{"compound": "tetragonal Nb4N3", "space_group": "I4/mmm, No. 139", "system": "Re diffusion by exchange with a vacancy, on Nb's site, paired with a vacancy of Nb", "method": "r2SCAN", "Bader charge of Re (in the lowest state) [e]": 0.56, "magnetic moment of Re (in the lowest state) [μB]": 0, "relaxation volume (in the lowest state) [Å³]": -6.8, "shortest Re-N distance (in the lowest state) [Å]": 2.03}
{"compound": "Re single atom + 2 V_Se (adjacent, both top layer) in free-standing 1H-WSe2 monolayer", "system": "where it lands from below", "method": "r²SCAN+rVV10", "Bader charge of Re [e]": 0.23, "Hirshfeld moment of Re [μB]": 0.10, "net spin moment [μB]": 1, "shortest Re-W distance [Å]": 2.41, "shortest Re-Se distance [Å]": 2.47}
{"compound": "molybdenite (MoS2)", "space_group": "P6_3/mmc, No. 194", "system": "complex formed by substitutional P on the S site and substitutional Re on the Mo site (P_{S}–Re_{Mo}), 2H polytype, at the measured lattice, charge 0, atom: Re with 5 S at 2.37 to 2.39 Å and 1 P at 2.42 Å, part of the defect", "method": "r2SCAN", "Bader charge of Re (ground state) [e]": 0.80}